DFT (r2SCAN) gives CuMnIO₆ in P4₂nm an oxygen 2p occupation number per atom of 4.9 and a band center ε_2p − E_VBM of occupied O states of -4.52 eV.
DFT (r2SCAN) predicts that La₂Ni₄ZnSi₃ in P4̄m2 has a lanthanum 5d occupation number per atom of 2.4, an E_F-referenced center of mass of the occupied La 5d partial DOS of -2.83 eV, a lanthanum 4f occupation number per atom of 0.2, an E_F-referenced center of mass of the occupied La 4f partial DOS of -1.91 eV, a nickel 3d occupation number per atom of 8.9 and an E_F-referenced center of mass of the occupied Ni 3d partial DOS of -2.04 eV.
DFT (r2SCAN) gives KNa₄GaO₄ in Pbca an oxygen 2p occupation number per atom of 5.2 and a band center ε_2p − E_VBM of occupied O states of -0.81 eV.
DFT (r2SCAN) gives Mg₂MnAu₉ in P4/mmm a manganese 3d occupation number per atom of 5.4, an E_F-referenced center of mass of the occupied Mn 3d partial DOS of -3.82 eV, a gold 5d occupation number per atom of 9.8 and an E_F-referenced center of mass of the occupied Au 5d partial DOS of -4.81 eV.
r²SCAN+rVV10 gives Tl3AcBi2Te6 in C2/m a thallium 6s occupation number per atom of 1.9, a band center ε_6s − E_VBM of occupied Tl states of -4.80 eV, a thallium 6p occupation number per atom of 1.1, a bismuth 6s occupation number per atom of 2.0, a band center ε_6s − E_VBM of occupied Bi states of -10.76 eV and a bismuth 6p occupation number per atom of 2.5.
DFT (r2SCAN) predicts that Ba₂CePtO₆ in Fm3̄m has a platinum 5d occupation number per atom of 7.5, a band center ε_5d − E_VBM of occupied Pt states of -3.64 eV, an oxygen 2p occupation number per atom of 4.9 and a band center ε_2p − E_VBM of occupied O states of -2.77 eV.
r²SCAN+rVV10 predicts that PbSn₂I₆ in R3̄m has a lead 6s occupation number per atom of 2.0, a band center ε_6s − E_VBM of occupied Pb states of -7.32 eV, a lead 6p occupation number per atom of 1.6, a tin 5s occupation number per atom of 2.0, a band center ε_5s − E_VBM of occupied Sn states of -5.38 eV and a tin 5p occupation number per atom of 1.7.
r²SCAN+rVV10 predicts that K₄EuP₂S₈ in Ibam has a sulfur 3p occupation number per atom of 4.7 and a band center ε_3p − E_VBM of occupied S states of -4.28 eV.